Ga2ZnO4 spinel / r²SCAN / formation energy from the elements -2.00 eV/atom
Sn4InTe5 (I4/m, tetragonal) / r²SCAN / theoretical density 6.39 g/cm³ / atomization energy per atom 2.96 eV/atom / density of states at the Fermi level 0.262 per eV per atom
SnZrTe4 (Cmc2_1, orthorhombic) / Boltzmann equation in r²SCAN+rVV10 / r2SCAN average phonon linewidth-to-frequency ratio at 300 K 1.7 %
Hf3C2As (P6_3/mmc, hexagonal), wavelength: 550, thickness: 10 / r²SCAN, from the optical spectrum / Drude plasma frequency 4.42 eV